Simulation summary

[r2SCAN (on a learned potential's structures, which DFT didn't relax again where its forces were small, with any size correction from that potential's own relaxations)] rutile magnesium fluoride, ion: Mg, by: vacancy, directions: 1: Mg migration energy E_m (vacancy mechanism) = 1.12 eV